Calculated properties

## one In adatom at the A step of Ni(111), the step with a square microfacet
transition-state theory on RPBE results
remark: the same calculation in r2SCAN+rVV10 missed its lab check on barriers
hopping rate per path along the step edge, at its foot, at 25 °C: 4.9e+09 s⁻¹
hopping rate per path along the step edge, at its foot, at 100 °C: 1.6e+10 s⁻¹
hopping rate per path along the step edge, at its foot, at 250 °C: 6.2e+10 s⁻¹

## one adsorbed indium atom at a step with a triangular microfacet (B type) on the (0001) surface of ruthenium
transition-state theory on r2SCAN+rVV10 with PBEsol's prefactor results
remark: this method missed its lab check on barriers; the slab's magnetism may be an artefact
hopping rate per path along the step edge, at its foot, at 25 °C: 1e+07 s⁻¹
hopping rate per path along the step edge, at its foot, at 100 °C: 1.2e+08 s⁻¹
hopping rate per path along the step edge, at its foot, at 250 °C: 1.8e+09 s⁻¹
hopping rate per path along the step edge, at its foot, at 400 °C: 8.3e+09 s⁻¹

## one adsorbed titanium atom at a step with a triangular microfacet (B type) on the (0001) surface of hafnium
transition-state theory on r2SCAN+rVV10 with PBEsol's prefactor results
remark: this method missed its lab check on barriers; functionals disagree on its spin; the slab's magnetism may be an artefact
hopping rate per path along the step edge, at its foot, at 25 °C: 7.3e+10 s⁻¹

## one Bi adatom at the A step of Au(111), the step with a square microfacet
transition-state theory on PBEsol with r2SCAN+rVV10's prefactor results
remark: the same calculation in r2SCAN+rVV10 missed its lab check on barriers
hopping rate per path along the step edge, at its foot, at 25 °C: 1100 s⁻¹
hopping rate per path along the step edge, at its foot, at 100 °C: 81000 s⁻¹
hopping rate per path along the step edge, at its foot, at 250 °C: 1.1e+07 s⁻¹
hopping rate per path along the step edge, at its foot, at 400 °C: 1.7e+08 s⁻¹

## a single W adatom at an A step (with a square microfacet) of Ag(111)
transition-state theory on RPBE with r2SCAN+rVV10's prefactor results
remark: the same calculation in r2SCAN+rVV10 missed its lab check on barriers; the adatom is metastable, as it's lower once it enters or rearranges the surface
hopping rate per path along the step edge, at its foot, at 25 °C: 960000 s⁻¹
hopping rate per path along the step edge, at its foot, at 100 °C: 1.8e+07 s⁻¹
hopping rate per path along the step edge, at its foot, at 250 °C: 5.3e+08 s⁻¹
hopping rate per path along the step edge, at its foot, at 400 °C: 3.4e+09 s⁻¹